amorphous In-Ga-Zn oxide (In:Ga:Zn = 1:4:1), Ga atom (neighbours O at 1.88, 1.89 and 1.93 Å; nearest metal Zn at 2.98 Å; 1.85 Å from the defect) with the most spin in its sphere at an O vacancy (charge +1; the missing O was bonded to 1 In and 3 Ga; nearest metals Ga at 1.8 Å, Ga at 2.1 Å, Ga at 2.5 Å, In at 2.5 Å and Ga at 3.2 Å)
functional: r2SCAN
remark: not checked against measurements; a learned potential made the glass; this method's Ga and In couplings were 30 to 70% too small in two measured radicals; the isotropic part lacks core polarization; this form is never the stable one in HSE06
⁶⁹Ga isotropic HFC constant: 3405 MHz
smallest-magnitude ⁶⁹Ga A-tensor principal value: 3325 MHz
intermediate-magnitude principal value of the ⁶⁹Ga hyperfine tensor: 3327 MHz
gallium-69 principal hyperfine parameter A of largest magnitude: 3563 MHz